## NiCu2Sn4 (space group C2/m), (010) surface, 8.2 Å film
r2SCAN+rVV10 results
surface formation energy: 1.06 J/m2